Calculated properties

- hydroxylated (-111) surface of monoclinic HfO2 (2.3 terminal OH/nm², 2.3 bridging OH/nm², 2.3 H2O/nm²), surface Hf atom (bonded to 6 O, and to N of the adsorbate; 1.8 Å below the adsorbate-free surface's top heavy atom) beside the adsorbed product of the step O-H* + Ta(NMe2)5 → O-Ta(NMe2)4* + HNMe2, coverage 0.76 × 10¹⁴ cm⁻²: PBEsol ΔSCF on r2SCAN+rVV10 geometries (remark: its lab check passed, but had no case like this; the product may have lower forms; less sure for a transition metal in a compound) ΔEB(Hf 4f7/2) relative to the substrate line 0.15 eV